Computed values

rev-vdW-DF2 run on Al/Ir-terminated IrAl(110) with adsorbed CH₂NH finished: shortest interfacial C–Ir bond, adsorbate C to surface Ir = 2.14 Å, shortest interfacial N–Al bond, adsorbate N to surface Al = 1.92 Å, shortest interfacial N–Ir bond, adsorbate N to surface Ir = 2.18 Å, intra-adsorbate C–H bond length = 1.10 Å, intra-adsorbate C–N bond length = 1.47 Å, intra-adsorbate N–H bond length = 1.03 Å
rev-vdW-DF2 run on CH₂CHCHCO on Ir(211) finished: shortest interfacial C–Ir bond, adsorbate C to surface Ir = 2.04 Å, longest intra-adsorbate C-H bond length = 1.10 Å, largest C-C bond length inside the adsorbate = 1.51 Å, intra-adsorbate C–O bond length = 1.21 Å
rev-vdW-DF2 run on CH₃CHO/IrSi(011), Si-terminated, axes b < a < c finished: shortest interfacial C–Ir bond, adsorbate C to surface Ir = 2.18 Å, shortest interfacial C–Si bond, adsorbate C to surface Si = 2.38 Å, shortest interfacial O–Si bond, adsorbate O to surface Si = 1.67 Å, longest intra-adsorbate C-H bond length = 1.11 Å, C–C bond distance in the adsorbate = 1.51 Å, intra-adsorbate C–O bond length = 1.45 Å
rev-vdW-DF2 run on AlMe3 adsorbed on the bare (110) surface of IrO₂, molecular adsorption, coverage 0.83 nm⁻² (remark: the thin slab distorts; at best metastable, as a reacted form is lower in r2SCAN+rVV10) finished: closest bonding distance of adsorbate C to surface Ir = 2.42 Å